Computed values

We ran r2SCAN on Mn2W7 in P-3m1 and found that its net moment is 0.46 μB per atom.